DFT results

Calculations on cubic antiperovskite Ca3SnO (under uniaxial strain of -0.75% in the [111] direction) with r2SCAN-L yield a strain energy of 0.640 meV atom⁻¹ and a uniaxial stress (tension positive) of -0.974 GPa.
Calculations on L21 TiCo2Sn (+1.5% biaxial strain parallel to (110)) with LDA (remark: doubtful) yield a strain energy of 5.486 meV atom⁻¹ and an average in-plane stress (tensile positive) of 4.100 GPa.
With r2SCAN-L, we obtain for orthorhombic InAl7N2P6 (Pmm2) (under uniaxial strain of -1.2% in the [010] direction) a strain energy of 1.333 meV atom⁻¹ and a uniaxial stress (tension positive) of -1.951 GPa.
Calculations on Fe2AlB2 MAB phase (+5.4% shear, axes [100] and [001]) with SevenNet-l3i5 (machine-learned potential) yield a strain energy of 12.75 meV atom⁻¹ and a shear stress τ of 8.054 GPa.